W_Ga near the a-HfO$_2$/a-InGa$_3$Zn$_2$O$_8$ interface, layer: amorphous InGa$_3$Zn$_2$O$_8$, distance from interface 2: 0.9 Å, bonded atoms: 4 O
functional: HSE06 hybrid DFT
remark: one site in one model
net spin moment, q = +1: 0.00 μB
minimum bond length at the W atom (W–O bond), charge state +1: 1.772 Å
IAO charge of the W atom, charge state +1: 1.59 e

Si-site vacancy close to the SiO$_2$/4H-SiC interface, model 4 with SiO$_2$ on both polar faces, 6.4 Å into the 4H-SiC from interface 2, the C face, (000-1), of 4H-SiC against SiO2, at a site bonded to 4 C, Fermi level at the VBM of 4H-SiC, against Si
functional: HISS
remark: one site in one model; the defect moves or rebonds away from this site; not checked against measurements
ΔE$_f$, charge state +2: 4.18 eV
ΔE$_f$, charge state +1: 5.59 eV

Sc(acac)3 adsorbed on Al/Sc-terminated Al3Sc(111) precovered with 10.3 Sc per nm², 2.03 nm² cell, acac: acetylacetonate
functional: rev-vdW-DF2
remark: the surface itself rearranges; it may split as it lands
shortest Sc_ads–Sc_surf distance: 2.94 Å
shortest C–Sc bond length between adsorbate and surface: 2.15 Å
shortest O–Sc bond length between adsorbate and surface: 2.11 Å
shortest H–Sc bond length between adsorbate and surface: 2.11 Å
longest C–C bond in the adsorbed species: 1.56 Å
length of the longest Sc-O bond within the adsorbed species: 2.21 Å

ZB GaAs, S at the As position complexed with H at an interstitial site, most stable geometry for each charge state
functional: HSE06 hybrid DFT
formation energy change ΔE$_{form}$ of the defect in charge state 0 for a -1.5% hydrostatic change in cell volume: 19 meV
formation energy change ΔE$_{form}$ of the defect in charge state 0 for a +1.5% hydrostatic change in cell volume: -22 meV
strain-induced change in formation energy of the defect in charge state 0, most favourable orientation, (001) biaxial strain of -2%: 25 meV
strain-induced change in formation energy of the defect in charge state 0, most favourable orientation, (001) biaxial strain of +2%: -36 meV
formation energy at -1% strain under [110] uniaxial stress relative to the unstrained crystal, charge state 0, energetically most favourable orientation: -5 meV
formation energy at +1% strain under [110] uniaxial stress relative to the unstrained crystal, charge state 0, energetically most favourable orientation: -22 meV

individual Pt adatom at the Mg(0001) B-step with triangular microfacets
functional: RPBE
remark: the same calculation in r2SCAN+rVV10 missed its lab check on barriers; the adatom is metastable, as it's lower once it enters or rearranges the surface
terrace hopping barrier, upper terrace: 0.177 eV
diffusion barrier for hopping along the lower step edge: 0.423 eV
E$_a$ for step descent by hopping (initial state at the upper step edge): 0.619 eV
Ehrlich–Schwöbel barrier via hopping (saddle-point energy at the step minus that on the terrace): 0.443 eV

unsupported 6-cation-layer ZrO$_2$ (101) slab cleaved from the tetragonal P42/nmc phase, hkl with respect to a = 3.6 Å, b = 3.6 Å, c = 5.2 Å, bare surfaces, 1 Ce on Zr sites per 45 Å² supercell, dopants in the first cation layer
functional: r²SCAN+rVV10
remark: not checked against measurements; the k-mesh can miss a band edge
ionisation energy at the face closer to the dopants: 6.79 eV
far-side ionization potential (IP): 7.14 eV
electron affinity χ on the dopant side: 4.76 eV
EA (far face): 5.11 eV
theoretical E$_g$ (counting any surface states): 2.03 eV

a-In–Ga–Zn–O with cation ratio In:Ga:Zn = 1:4:1, O atom (bonded to 1 In and 2 Ga; 3.16 Å from the defect) at an O vacancy (charge 0; the missing O was bonded to 1 Ga and 2 Zn; nearest metals Zn at 1.5 Å, Ga at 1.7 Å, Zn at 1.9 Å, Ga at 3.2 Å and In at 3.6 Å)
functional: r2SCAN meta-GGA
remark: such values missed their lab check; a learned potential made the glass; includes a lasting rearrangement of the glass
¹⁷O C_Q: 5.96 MHz
quadrupole asymmetry parameter η: 0.23

germanium at the Σ5 (001) twist grain boundary in face-centered cubic copper, one segregated atom for every 0.64 nm² of boundary
functional: GGA-PBEsol
remark: only its sign in r2SCAN was checked against measurements
Rice-Wang change in cleavage work per impurity atom (negative when embrittling), impurity at its minimum-energy site on either cleaved surface: -0.41 eV

bond-breaking step MoOCl$_4$* → MoCl$_4$* + O* on aluminum-precovered molybdenum (110), 14.3 Al nm⁻², A = 1.12 nm²
functional: harmonic transition-state theory on optB88-vdW//rev-vdW-DF2
remark: the same calculation in rev-vdW-DF2 missed its lab check on clean surfaces' barriers; it may split as it lands; the saddle has no imaginary mode on a rigid slab; may be too fast, as any rise to the separated fragments isn't counted
log10 of the forward rate constant in s⁻¹ at 200 °C: 8.3
log10 of the forward rate constant in s⁻¹ at 300 °C: 9.0
log10 of the forward rate constant in s⁻¹ at 400 °C: 9.5

N$_2$H$_4$* on Ru(0001) bearing 1.9 pre-adsorbed 1,3-cyclohexadiene (chd) molecules per nm², 1.59 nm² cell, chd: 1,3-cyclohexadiene
functional: RPBE//rev-vdW-DF2
remark: the same calculation in rev-vdW-DF2 missed its lab check on clean surfaces
binding energy to the surface (negative if bound): -0.21 eV

CO on an AlN(0001) slab with 75% as many F as top Al atoms, adsorbed without dissociation, 1.00/nm²
functional: r²SCAN+rVV10
remark: the slab has an unscreened polarization field; a bond of the surface opens
Q$_{Bader}$(adsorbate), net: -0.01 e
vacuum-level change caused by the adsorbate: 0.29 eV

gaseous CFCl2Br, name: bromodichlorofluoromethane
functional: binary-encounter-Bethe (BEB) theory on G0W0 levels//ωB97X-D3(BJ)
remark: this method missed its lab check
maximum total electron-impact ionization cross section: 13.1 Å²

F out-diffusion at the Si-terminated tetragonal WSi$_2$(112) surface, 4 F* per cell, areal density 4.8 nm⁻², weakest-binding F emerging from its minimum-energy site ≤ 2.15 Å deep to its minimum-energy surface site, other F* staying adsorbed
functional: rev-vdW-DF2
remark: not checked against measurements; a host atom moved far off its site; the saddle leads to a state with another adatom moved
E$_a$ (overall, without ZPE): 1.00 eV
zero-point vibrational energy (ZPVE) correction to the barrier height: -0.02 eV
preexponential factor A at 300 °C: 6e+12 s⁻¹

NH$_2$/NH-terminated β-Si$_3$N$_4$(10-10) (4.5 NH$_2$/nm², 4.5 NH/nm²), etch step (*N)2Si(OH)2 + H2O(g) → (*N)Si(OH)3 + *NH (H2O breaking the Si-N back bond; once the site has reacted with 1 H2O), in-plane cell area of 1.32 nm²
functional: transition-state theory on RPBE//r²SCAN+rVV10
remark: r2SCAN+rVV10 missed its lab check on barriers; a lower path may exist
log10 of the reaction rate per free site in s⁻¹ from the gas phase at 1 Torr and 25 °C: -32.3
log10 of the reaction rate per free site in s⁻¹ from the gas phase at 1 Torr and 250 °C: -17.6
log10 of the reaction rate per free site in s⁻¹ from the gas phase at 1 Torr and 600 °C: -9.7
log10 of the forward rate constant (s⁻¹) at 25 °C, starting from the adsorbed reactant: -25.5
log10 of the forward rate constant (s⁻¹) at 250 °C, starting from the adsorbed reactant: -9.5

amorphous HfO$_2$ bearing 6.7 OH groups per square nanometer, F atom (bonded to Cl; one of 2 alike) of intact adsorbed ClF3, coverage = 0.84/nm2
functional: r²SCAN ΔSCF on r²SCAN+rVV10 geometries
remark: not checked against measurements; one small patch, and a learned potential made the glass; at best metastable, as a reacted form is lower
F 1s initial-state CLS relative to the F bonded to Cl in the free ClF$_3$ molecule, mean of 2 such atoms: -2.60 eV

the reaction HfBr4* + H* → HfBr3* + HBr* on Si-terminated HfSi(210) (axes b < c < a)
functional: RPBE//rev-vdW-DF2
remark: the saddle is only one stage's, and another may be higher; DFT didn't follow the whole path
activation barrier with respect to the separately adsorbed reactants: 1.90 eV

reaction Rh(EtCp)(chd)* → Rh(cyclo[CH2CHCHCHCHCH])(EtCp)* + H* on Rh(111) precovered with 10.2 H per nm², 1.57 nm² cell, chd: 1,3-cyclohexadiene
functional: harmonic transition-state theory on optB88-vdW//rev-vdW-DF2
remark: the same calculation in rev-vdW-DF2 missed its lab check on clean surfaces' barriers; may be too fast, as any rise to the separated fragments isn't counted
log10 of the forward rate constant in s⁻¹ at 200 °C: 6.2
log10 of the forward rate constant in s⁻¹ at 300 °C: 7.3
log10 of the forward rate constant in s⁻¹ at 400 °C: 8.2

amorphous ternary oxide containing indium and gallium in a mole ratio of 1 to 5, Ga atom (neighbours O at 1.82, 1.87 and 1.87 Å; H at 1.53 Å; nearest metal Ga at 3.13 Å; 1.53 Å from the defect) at interstitial H (charge -1; as H on metal; nearest metals Ga at 1.5 Å, In at 2.2 Å, Ga at 2.7 Å, Ga at 3.1 Å and Ga at 3.2 Å)
functional: LAK ΔSCF on r²SCAN geometries
remark: not checked against measurements; a learned potential made the glass; usually not the lowest form at this charge; without the cell's charged background, about 0.2 eV higher per unit of positive charge
gallium 2p core-level binding energy minus its mean value in the film without defects: -0.07 eV

gaseous LaCp2Br, name: bromobis(cyclopentadienyl)lanthanum
functional: ωB97M-V without VV10//ωB97X-D3(BJ)
dipole moment: 3.81 D

BN [F-43m], O on N's site next to Si on B's site, charge +1, spin 1/2, about Cs symmetry, nucleus: B with 4 N at 1.55 to 1.57 Å, 2.39 Å from the atom with the most spin, mean of 2 alike
functional: DD-PBE0 on HSE06 geometries
remark: this charge is never the stable one; the sign means little, as η is near 1
¹¹B quadrupolar coupling constant C$_Q$: -0.21 MHz

sublimation 1/2 Ti2(C5Me5)2F6(s) → TiC10F3H15(g), molecular crystal, space group P21/c, Z = 6 in the primitive cell
functional: rev-vdW-DF2
remark: this method missed its lab check on differences between like compounds; this functional's sublimation energies depend on the pseudopotentials
ΔE$_{sub}$ (static, no vibrations): 100.6 kJ mol⁻¹
sublimation enthalpy at 298 K, estimated as the static lattice energy magnitude minus 2RT: 95.7 kJ mol⁻¹

amorphous In-Ga-Zn oxide (In:Ga:Zn = 2:3:1), O atom (bonded to 3 Ga; 2.85 Å from the defect) at an O vacancy (charge +2; the missing O was bonded to 2 In and 2 Ga; nearest metals Ga at 2.1 Å, In at 2.3 Å, Ga at 2.4 Å, In at 2.7 Å and Ga at 3.3 Å)
functional: LAK on r²SCAN geometries
remark: such values missed their lab check; a learned potential made the glass
¹⁷O C_Q: 5.74 MHz

uncovered (111) face of iridium, C atom (bonded to H and 2 C, and to Ir of the surface; C-C 1.48 to 1.51 Å, C-surface Ir 2.10 Å; one of 3 alike) of intact adsorbed RuCp2, coverage = 0.98/nm2
functional: r²SCAN on r²SCAN+rVV10 geometries
remark: partly dissociated, with a bond stretched by over 18%; at best metastable, as a reacted form is lower
ground-state QTAIM charge of C: -0.07 e
Bader charge of C with the core hole (hole charge included): -1.05 e
change in adsorbate Bader electron population from the ground state to the core-hole state (overestimates electron transfer): 0.94
range (max − min) of C 1s shifts over like atoms in the initial-state approximation: 0.27 eV

NiSi2 [Fm-3m], N trapped at a vacancy of Ni, N next to 3 Si, including the vacancy's formation, N taken from N2 gas, removed Ni referred to the pure element
functional: r2SCAN meta-GGA
remark: not checked against measurements
solution energy without ZPE correction: 2.82 eV
ZPE-corrected solution energy: 2.85 eV